clean α-Al₂O₃(1-102) slab, surface O atom (bonded to H and 3 Al; donating an H bond to O; 0.1 Å above the adsorbate-free surface's top heavy atom) beside reacted acetylacetone (enol) (split into C5H7O2 (on Al) and H (on O)), θ = 0.82 nm⁻²
functional: r2SCAN on r2SCAN+rVV10 geometries
remark: other products may be lower
ground-state QTAIM charge of O: -1.52 e
final-state Bader charge of O, including the core-hole charge: -0.94 e

H₃PO₄-mediated Ge–O cleavage of Ge(OH)₃-OSiH₃ in water (cluster model for the oxide of SiGe), plus 4 explicit H2O, etchant conc. 1 M, proceeding associatively
functional: ωB97M-V/C-PCM//B3LYP-D4
remark: this method missed its lab check
Gibbs free energy of the reactant complex relative to the separated reactants at 25 °C: 33.3 kJ/mol
Gibbs energy of activation Δ‡G for TS1 measured from the isolated reactants (formation of the Ge-O bond, 25 °C): 41.9 kJ/mol
relative Gibbs energy of intermediate 1 (adduct, 25 °C, separated reactants = 0): 20.6 kJ/mol
relative Gibbs energy of TS2 (hydrogen transfer, 25 °C, separated reactants as zero): 44.6 kJ/mol
ΔG(IM2) relative to isolated reactants (adduct, T = 25 °C): 42.9 kJ/mol
Gibbs energy ΔG of the Ge–O bond-breaking transition state TS3 at 25 °C referenced to infinitely separated reactants: 52.2 kJ/mol

amorphous ternary oxide containing indium and gallium in a mole ratio of 1 to 1, Ga atom (bonded to 4 O; 2.67 Å from the defect) at interstitial H (charge +1; as a hydroxyl; nearest metals Ga at 2.4 Å, Ga at 2.7 Å, In at 2.8 Å, In at 2.8 Å and In at 2.8 Å)
functional: r²SCAN
remark: such values missed their lab check; a learned potential made the glass
⁷¹Ga quadrupolar coupling constant C_Q: 22.0 MHz
asymmetry η_Q of the quadrupole coupling tensor: 0.73

bare amorphous InGaZnO4, one impact of a neutral 15 eV Ar atom, incident along the normal, on a line that passes 0.86 Å from O 2.0 Å below the top and 1.02 Å from Zn 2.0 Å below the top, slab at 0 K, depths below the host's highest atom, negative above it
functional: r2SCAN molecular dynamics
remark: one trajectory, not a mean; a learned potential made the glass
distance between the projectile and the closest atom at time 1.3 fs: 3.87 angstrom
distance between the projectile and the closest atom at time 8.9 fs: 3.24 angstrom
distance between the projectile and the closest atom at time 16.6 fs: 2.63 angstrom
distance between the projectile and the closest atom at time 24.4 fs: 2.08 angstrom
distance between the projectile and the closest atom at time 34.2 fs: 1.66 angstrom
distance between the projectile and the closest atom at time 38.6 fs: 1.72 angstrom

amorphous HfO₂ surface at a coverage of 6.7 OH per nm², surface O atom (bonded to 2 H and Hf; donating an H bond to O; 1.1 Å below the adsorbate-free surface's top heavy atom) beside reacted SiH3Cl (split into SiH3 (on O) and Cl (on Hf)), θ = 0.84 nm⁻²
functional: r2SCAN ΔSCF on r2SCAN+rVV10 geometries
remark: its lab check passed, but had no case like this; one small patch, and a learned potential made the glass; other products may be lower
O 1s binding energy (referenced to the vacuum level of the adsorbate-free surface, calibrated to one measured line): 537.90 eV
E_B(O 1s) − E_B(substrate O 1s): 3.55 eV
initial-state component of the O 1s binding energy shift with respect to the substrate line: 1.87 eV
final-state contribution to the O 1s core-level shift relative to the substrate peak: 1.68 eV

amorphous ternary oxide containing indium and zinc in a mole ratio of 1 to 1, Zn atom (bonded to 4 O at 1.95 to 2.07 Å) (the lower in coupling of 2 such), pristine structure from quench run 5
functional: r2SCAN with semicore states
remark: such values missed their lab check; a learned potential made the glass
⁶⁷Zn quadrupolar coupling constant C_Q: -23.8 MHz

bare RuO₂(110) surface, ordered monolayer of the sulfonic acid C12H26O3S (R-SO3H → RSO3* + H*, R = dodecyl, H* on a surface anion), coverage 3.4 molecules nm⁻², 2 per surface cell
functional: optB88-vdW on rev-vdW-DF2 geometries
remark: this kind of calculation missed its lab check; r2SCAN+rVV10's magnetism here may be an artefact; such changes were mostly too negative; noisy by about 0.05 eV; without spin, though the layer may be magnetic
WF shift vs. uncoated substrate: -0.11 eV

gaseous BCl2(NiPr2), name: dichloro(diisopropylamino)borane
functional: G0W0@ωB97X-D3(BJ)//ωB97X-D3(BJ)
IE of occupied level 1, numbered from the top with degenerate levels merged: 9.5 eV
IE of occupied level 2, numbered from the top with degenerate levels merged: 10.9 eV
IE of occupied level 3, numbered from the top with degenerate levels merged: 11.5 eV
IE of occupied level 4, numbered from the top with degenerate levels merged: 11.6 eV
IE of occupied level 5, numbered from the top with degenerate levels merged: 12.3 eV
IE of occupied level 6, numbered from the top with degenerate levels merged: 12.5 eV

α-cristobalite SiO₂(101) surface with 4.9 single silanol groups per nm², band of the torsion of OH bonded to Si (one mode per cell) at the reacting site before the step Hf-O-H* + ZnEt2 → Hf-O-ZnEt* + C2H6 (earlier: HfCl4 binds at O-H and loses Cl as HCl, then H2O replaces the grafted group's Cl with OH, releasing HCl (three times)), supercell cross-section 1.6 nm²
functional: PBEsol
remark: not checked against measurements
IR intensity per cell from the dynamic dipole normal to the surface: 2.8 km/mol

ZrSiO4 in I41/amd, vacancy of Zr next to interstitial H, charge -1, C1 symmetry, local vibrational mode: the 2nd highest of 3, mainly a stretch of Si-O, in a phonon gap
functional: HSE06 at r2SCAN's lattice
remark: its lab check passed, but had no case like this
harmonic vibrational frequency: 772 cm⁻¹

polar Pca2₁ ZrO₂ containing Ca on 6.25% of cation sites together with compensating O-site vacancies on 3.12% of O sites, polar-phase (111) in-plane lattice, ε_∥ = 0%, this phase in its lowest-energy epitaxial orientation, single quasirandom Zr₃₀Ca₂O₆₂ supercell
functional: r²SCAN
remark: not checked against measurements; the polar phase is strongly distorted; the best-oriented polar phase is strongly distorted
relative energy with respect to the ferroelectric Pca2_1 film: 0.0 meV per formula unit

slab model of the antipolar orthorhombic Pbca ZrO₂ (001) surface (free-standing, 6 cation layers), indexed with a = 10.1 Å, b = 5.3 Å, c = 5.1 Å, clean slab, 2 Zr replaced by La in the middle layers, with 1 O vacancy, per 53 Å² cell
functional: r2SCAN+rVV10
remark: not checked against measurements; the doped film is only metastable
solution energy (hexagonal La₂O₃ consumed, monoclinic ZrO₂ formed): 0.406 eV per La
absolute change in vacuum-level offset upon doping: 0.49 eV

AlSb (F-43m) with Se on 3.12% of the Sb sites (5.4×10²⁰ cm⁻³), periodic array of neutral dopants, at the undoped r2SCAN+rVV10 lattice, no spin-orbit coupling
functional: LAK on r2SCAN geometries
remark: not checked against measurements; its carriers are neither clearly free nor bound
energy of the L valley above the CBM (undoped): 0.216 eV
position of the Γ conduction-band minimum relative to E_c before doping: 0.706 eV

MoO adsorbed on Si-terminated Mo₃Si(110) precovered with 11.8 O per nm², cell cross-section 1.35 nm^2
functional: rev-vdW-DF2
remark: the surface itself rearranges; the layer rearranges into a higher form than its reference, and a lower one may exist; the layer has a lower arrangement that the search missed
adsorbate net charge from Bader charge analysis: -0.67 e
work function shift upon adsorption: -0.22 eV
highest harmonic wavenumber of the adsorbate: 673 cm⁻¹

amorphous ternary oxide containing indium and gallium in a mole ratio of 2 to 1, In atom (neighbours O at 2.11, 2.16, 2.32, 2.33 and 2.38 Å; H at 1.85 Å; nearest metal In at 3.28 Å; 1.85 Å from the defect) at interstitial H (charge -1; as H on metal; nearest metals In at 1.8 Å, In at 2.0 Å, In at 2.1 Å, Ga at 3.2 Å and In at 3.5 Å)
functional: r²SCAN
remark: such values missed their lab check, which had only other elements; a learned potential made the glass; usually not the lowest form at this charge
¹¹⁵In nuclear quadrupole coupling constant (C_Q): -247 MHz
asymmetry η_Q of the quadrupole coupling tensor: 0.73

reaction Ru(cymene)(chd)* → Ru(chd)* + cymene* on Ru(0001) precovered with 5.7 NH per nm², 1.59 nm² cell, chd: 1,3-cyclohexadiene, cymene: p-cymene
functional: harmonic transition-state theory on r2SCAN+rVV10//rev-vdW-DF2
remark: the same calculation in rev-vdW-DF2 missed its lab check on clean surfaces' barriers; the path may rise further; any barrier to entering the layer is left out; only an estimate, as no saddle converged; may be too fast, as any rise to the separated fragments isn't counted
log10(reaction probability per collision from the gas) at 300 °C, site blocking by the layer ignored: -3.4

CTa₂ in P-3m1, vanadium diffusing by the vacancy mechanism, on the Ta sublattice, in a pair with one Ta vacancy
functional: optB86b-vdW on r2SCAN geometries
remark: not checked against measurements; activation energies built on it missed their lab check
migration energy in the (001) plane: 3.10 eV
upper bound on the 3D migration barrier: 4.65 eV
peak energy of the highest impurity–vacancy exchange step, measured from the most strongly bound impurity–vacancy pair: 3.04 eV

(001)-oriented polar orthorhombic ZrO₂ (space group Pca2_1) between short-circuited (110)-oriented molybdenum electrodes, 8 cation planes thick, bcc Mo strained to fit the film, abrupt single-domain model, polarization counted from cubic fluorite, with 1/2 O added for each outermost cation at its top interface, at the bottom electrode
functional: TASK on r2SCAN+rVV10 geometries
remark: the same calculation in r2SCAN+rVV10 missed its lab check; includes any change in the interface's bonding
change in electron Schottky barrier height on polarization reversal (P away from minus toward the electrode): -0.05 eV

bare (10-10) surface of GaN, etch step ClF3(g) → ClF (on 1 N) + 2 F (each on 1 Ga) (ClF3 breaking its Cl-F bond), supercell cross-section 0.99 nm²
functional: r2SCAN+rVV10
remark: the path was followed in a higher electronic state
ΔZPE_rxn (separated reactants → product): -0.02 eV

CH3C(CH2)N adsorbed on Si-terminated CoSi2(111) precovered with 16.1 Si per nm², 1.12 nm² cell
functional: optB88-vdW//rev-vdW-DF2
remark: the same calculation in rev-vdW-DF2 missed its lab check on clean surfaces
formation energy relative to CH₄(g), NH₃(g) and H₂(g): 2.41 eV
shift in adsorption energy vs. the clean surface (positive if weaker): 0.31 eV

aqueous conversion of [Ti(C2H3O2)(H2O)5]²⁺ (pentagonal bipyramidal, doublet, ligand bound by 2 carboxyl O) to [Ti(C2H3O2)(H2O)5]²⁺ (octahedral, doublet, ligand bound by 1 carboxyl O), ligand, in any protonation state: acetate
functional: ωB97M-V/SMD//B3LYP-D4 with no outer waters
remark: not checked against measurements
change in standard Gibbs free energy at 25 °C: 0.8 kJ/mol

the reaction (Cp)* → cyclo[CCHCHCHCH]* + H* on Cu(111)
functional: rev-vdW-DF2
remark: this method missed its lab check
E_a from the adsorbed reactant: 1.86 eV

the reaction Ir(acac)3* → Ir(acac)2* + acac* on Ir(111) precovered with 7.4 Si per nm², 1.61 nm² cell, acac: acetylacetonate
functional: rev-vdW-DF2
remark: DFT didn't follow the whole path
d(Ir–O) at the transition state for the bond being cleaved: 2.03 angstrom
abs(ν_imag) at the TS, rigid slab: 184 cm⁻¹
net atomic Bader charges summed over the adsorbate in the transition state: -1.25 e
zero-point vibrational energy correction to the forward reaction barrier: -0.04 eV

amorphous ternary oxide containing gallium and zinc in a mole ratio of 2 to 1, O atom (bonded to 3 Ga at 1.81 to 1.95 Å), pristine structure from quench run 3
functional: r2SCAN with semicore states
remark: such values missed their lab check; a learned potential made the glass
¹⁷O quadrupolar coupling constant C_Q: 3.99 MHz

shorted capacitor of polar (Pca21) Hf0.5Zr0.5O2 (001) on Ti-ended TiN(111) and under Ta(110), 8 cation planes thick, ordered alloy, rock-salt TiN and bcc Ta strained to fit the film, abrupt single-domain model, polarization counted from cubic fluorite, polarized away from the top interface
functional: LDA on r2SCAN+rVV10 geometries
remark: the same calculation in HSE06 missed its lab check; the film became distorted at an interface
electron Schottky barrier height with polarization pointing away from the interface: 0.85 eV
n-type SBH (polarization into the interface): 0.30 eV
hole injection barrier at the electrode from which the polarization points away: 3.11 eV
hole barrier height for polarization directed toward the interface: 3.65 eV

BP in F-43m, N on P's site at the coherent twin boundary on (111), rotation twin boundary, defect charge 0, with respect to the same defect in the bulk
functional: HSE06 on r2SCAN geometries (VASP)
remark: not checked against measurements
site energy ΔE in a hexagonal (h) stacking environment, 1.0 Å from the centre of the planar defect towards the cation-terminated face: 0.092 eV
relative energy of the site in a cubic-stacked layer 1.6 Å from the fault centre towards the anion-terminated face: 0.015 eV
relative energy of the site in a cubic-stacked layer 4.3 Å from the fault centre towards the anion-terminated face: 0.002 eV

amorphous In-Ga oxide (In:Ga = 1:5), Ga atom (neighbours O at 1.82, 1.86, 1.87 and 1.93 Å; nearest metal Ga at 2.88 Å; 2.46 Å from the defect) at interstitial H (charge +1; as a hydroxyl; nearest metals Ga at 2.5 Å, In at 2.6 Å, Ga at 2.6 Å, Ga at 2.7 Å and In at 2.8 Å)
functional: LAK ΔSCF on r2SCAN geometries
remark: not checked against measurements; a learned potential made the glass; without the cell's charged background, about 0.2 eV higher per unit of positive charge
XPS chemical shift ΔE_b of the Ga 2p level relative to its mean in the defect-free film: 0.92 eV

6.25 cat% La-doped polar orthorhombic HfO₂ (Pca21) with charge-compensating vacancies on 1.56% of the oxygen sites and dopants sequentially filling neighboring cation layers perpendicular to the c axis, no applied stress or strain, modeled with a Hf₃₀La₂O₆₃ cell
functional: PBEsol
remark: not checked against measurements
tr(ε_∞)/3: 5.13

gaseous CuMe, name: methylcopper
functional: binary-encounter-Bethe (BEB) theory on G0W0 levels//ωB97X-D3(BJ)
remark: not checked against measurements
ionization rate constant K_iz for Maxwellian electrons at T_e = 2 eV: 3e-16 m³/s
ionization rate constant K_iz for Maxwellian electrons at T_e = 3 eV: 2e-15 m³/s
ionization rate constant K_iz for Maxwellian electrons at T_e = 5 eV: 1.1e-14 m³/s
ionization rate constant K_iz for Maxwellian electrons at T_e = 10 eV: 5.3e-14 m³/s

the first intermediate in the aqueous oxidation of the Si-Si bond of Si(OH)2-Si on an edge of a ten-atom cage cut from silicon and capped with H, as on a (100) face (a cluster model of silicon) by H2O2 with F⁻, 3 further explicit waters, etchant at 1 mol/L, its parts already together, multistep oxidation; at this point: adduct
functional: B3LYP-D4/C-PCM
d(Si–Si) for the bond to the leaving group: 2.461 angstrom
new-bond length d(Si–F): 1.836 angstrom
new bond–leaving group bond angle: 174 degrees

gas-phase formation of Ga(C₂H₅)Cl₂ and C₂H₆ from Ga(C₂H₅)₂Cl and HCl by protonolysis
functional: ωB97X-D3(BJ)
distance between the Ga and C atoms of the reacting bond in the first reactant: 1.96 angstrom
MBO(Ga–C) for the reacting bond in the first reactant: 1.03
q(Ga) (Hirshfeld, reactant 1): 0.51 e
internuclear distance of the reacting H–Cl bond in the second reactant: 1.28 angstrom
Mayer bond order of the reacting H-Cl bond in the second reactant: 0.99

unsupported (011) nanosheet comprising 8 cationic layers of orthorhombic Pca21-Hf₀.₅Zr₀.₅O₂, polar c axis, alternating Hf and Zr planes, 1×2 supercell, 1 OH⁻ adsorbed on the positive surface and 1 H⁺ on the negative surface per 75 Å² cell
functional: r2SCAN+rVV10
remark: not checked against measurements; sensitive to the arrangement of H; the k-mesh can miss a band edge
electron affinity χ of the negatively poled surface, referenced to the bulk conduction band minimum: 2.11 eV